Sn2SrBaSe4 [P2/m, #10], Bi-for-Sn substitution (site 1 of 2), 1 in 8 by PET-OMat-S (machine-learned potential) => ΔE<sub>sub</sub> 0.8 eV
TiPdSi [Pnma], Ge substituting for Si, 1 in 8 by DFT (r2SCAN) => ΔE<sub>sub</sub> 0.4 eV
GaPt<sub>5</sub>P [No. 123], Pb at the Ga position (PbGa), 1 of 4 replaced by DFT-PBEsol => ΔE<sub>sub</sub> 1.8 eV
EuI<sub>2</sub> [No. 61], Br at the I position (BrI) (3-fold site), 1 of 16 replaced by DFT-PBEsol => ΔE<sub>sub</sub> -0.5 eV
InGa3N2Sb2 [C2], Zn substituting for In, 1 in 4 by DFT (r2SCAN) => ΔE<sub>sub</sub> 0.3 eV
Nb<sub>3</sub>Ta<sub>2</sub>CN<sub>4</sub> [No. 187], B at the N position (BN) (next to 3 Nb and 3 Ta), 1 of 16 replaced by DFT (r2SCAN) => ΔE<sub>sub</sub> 3.6 eV
AlLaGe [No. 194], Zr at the La position (ZrLa) (site 1 of 2), 1 of 12 replaced by vdW-DF3-opt2 => ΔE<sub>sub</sub> 1.5 eV
Cr<sub>3</sub>Zr<sub>2</sub>Si [No. 194], Ti at the Cr position (TiCr), 1 of 18 replaced by DFT (r2SCAN) => ΔE<sub>sub</sub> 0.2 eV
SeS [No. 19], Sb at the S position (SbS) (site 2 of 2), 1 of 16 replaced by DFT (LDA) (remark: doubtful: it includes the strain energy of another functional's geometry) => ΔE<sub>sub</sub> 0.6 eV
SrRu2SiP [I4mm], Cu substituting for Ru, 1 in 10 by DFT (LDA) (remark: doubtful: it includes the strain energy of another functional's geometry) => ΔE<sub>sub</sub> 1.1 eV
PtIn2 [Fm-3m], Ru substituting for Pt, 1 in 8 by TPSS (remark: doubtful: it includes the strain energy of another functional's geometry) => ΔE<sub>sub</sub> 1.8 eV
LuCo2Ge2 [I4/mmm], Ta substituting for Lu, 1 in 5 by DFT-PBEsol => ΔE<sub>sub</sub> 2.5 eV
double perovskite NbAlSr<sub>2</sub>O<sub>6</sub>, Fe at the Nb position (FeNb), 1 of 4 replaced by DFT (r2SCAN) => ΔE<sub>sub</sub> 7.2 eV
4Hb-TaS<sub>2</sub>, Zn at the Ta position (ZnTa) (site 2 of 2), 1 of 12 replaced by BEEF-vdW (remark: doubtful: it includes the strain energy of another functional's geometry) => ΔE<sub>sub</sub> 3.4 eV
InMoNb<sub>14</sub> [No. 123], vanadium at the Nb position (site 2 of 5), 1 of 28 replaced by hybrid DFT (HSE06) => ΔE<sub>sub</sub> 0.5 eV
TaSr<sub>2</sub>N<sub>3</sub> [No. 15], P at the N position (PN) (site 1 of 4), 1 of 12 replaced by hybrid DFT (HSE06) (remark: doubtful) => ΔE<sub>sub</sub> 1.0 eV